Calculated properties

| Formula | Symmetry | Case | Functional | Remark | Minimum eigenvalue of ΔPij = Pij(saddle) − ⟨Pij(ground state)⟩, averaged over orientations, P being the elastic dipole tensor (positive for expansion) [eV] | Middle principal value of the elastic dipole difference between the transition state and the orientational average of the ground state, positive for expansion [eV] | Maximum eigenvalue of the elastic dipole difference P_saddle − ⟨Pgs⟩, with ⟨ ⟩ the average over orientations (positive = expansive) [eV] |
|---|---|---|---|---|---|---|---|
| C-type scandia | - | Zn diffusing interstitially, path: the lowest for long-range travel, charge +2 | HSE06 | not checked against measurements | -1.7 | 9.0 | 11.0 |
| rock salt zirconium nitride | Fm-3m, #225 | vacancy-mediated Ag diffusion on the Zr sublattice, path: the lowest for long-range travel | PBEsol | a rival form or path lies close; not checked against measurements | 1.6 | 10.6 | 22.2 |
| c-boron nitride | - | Hf diffusing interstitially, path: the lowest for long-range travel, charge +4 | PBEsol | not checked against measurements | -17.0 | 11.3 | 28.9 |
| Pt | Fm-3m | Sn migration by the vacancy mechanism, path: the lowest for long-range travel, on Pt's site, paired with a vacancy of Pt | PBEsol | this method missed its lab check | -1.3 | 3.2 | 11.7 |
| fluorite calcium fluoride | - | Cl diffusing interstitially, path: the lowest for long-range travel, charge +1 | r2SCAN | not checked against measurements | -5.6 | -1.7 | 1.0 |
| zirconium silicate | I4₁/amd, #141 | Mn diffusing interstitially, path: the lowest for long-range travel along one line, charge 0 | r2SCAN | the supercell may bias an open shell's anisotropy; an unconfirmed saddle; not checked against measurements | -4.6 | 0.3 | 1.4 |
| cubic boron arsenide | F-43m, #216 | vacancy-mediated Zr diffusion on the B sublattice, path: the lowest for long-range travel, charge -2 | HSE06 | a rival form or path lies close; not checked against measurements | -19.6 | -0.1 | 17.6 |
| monoclinic zirconium dioxide | - | vacancy-mediated F diffusion on the O sublattice, path: the lowest for long-range travel within one plane, charge +1 | HSE06 | a rival form or path lies close; not checked against measurements | -7.3 | -0.5 | 5.6 |
| θ-aluminum oxide | C2/m, #12 | Mn diffusing interstitially, path: the lowest for long-range travel along one line, charge +2 | r2SCAN | the supercell may bias an open shell's anisotropy; not checked against measurements | -5.5 | 1.7 | 7.2 |
| rutile germania | P4₂/mnm, #136 | vacancy-mediated Cl diffusion on the O sublattice, path: the lowest for long-range travel, charge +3 | r2SCAN | the pair may not be bound; a rival form or path lies close; not checked against measurements | -7.3 | 5.6 | 11.2 |
| cubic yttria | - | Hf diffusing interstitially, path: the lowest for long-range travel, charge +2 | PBEsol | not checked against measurements | -6.0 | 4.5 | 15.9 |
| indium phosphide | - | vacancy-mediated Y diffusion on the In sublattice, path: the lowest for long-range travel, charge -3 | r2SCAN | a rival form or path lies close; this method missed its lab check | -6.0 | 0.9 | 3.4 |
| nickel | - | vacancy-mediated Ag diffusion on the Ni sublattice, path: the lowest for long-range travel | PBEsol | the same calculation in RPBE missed its lab check | -2.1 | 0.7 | 8.5 |
| zinc blende ZnS | - | vacancy-mediated Ti diffusion on the Zn sublattice, path: the lowest for long-range travel, charge 0 | PBEsol | a rival form or path lies close; not checked against measurements | -2.0 | 2.7 | 4.1 |
| gallium arsenide | - | Pt diffusing interstitially, path: the lowest for long-range travel, charge 0 | r2SCAN | this method missed its lab check | -2.9 | -0.3 | 1.1 |
| HfSiO4 | I41/amd | Be migration by the interstitial mechanism, path: the lowest for long-range travel along one line, charge +2 | HSE06 | not checked against measurements | -3.1 | 0.9 | 4.2 |
| anatase TiO2 | I41/amd | Ar migration by the interstitial mechanism, path: the lowest for long-range travel, charge 0 | HSE06 | a rival form or path lies close; not checked against measurements | -6.7 | 9.3 | 17.7 |
| hcp cobalt | - | vacancy-mediated Au diffusion on the Co sublattice, path: the lowest for long-range travel | PBEsol | a rival form or path lies close; the same calculation in RPBE missed its lab check | -2.3 | 3.2 | 6.7 |
| wurtzite BeO | P63mc | Ga migration by the interstitial mechanism, path: the lowest for long-range travel within one plane, charge +3 | r2SCAN | not checked against measurements | -0.3 | 2.9 | 5.9 |
| zinc-blende GaP | F-43m | Au migration by the interstitial mechanism, path: the lowest for long-range travel, charge -1 | r2SCAN | a rival form or path lies close; not checked against measurements | -7.0 | -2.8 | 6.9 |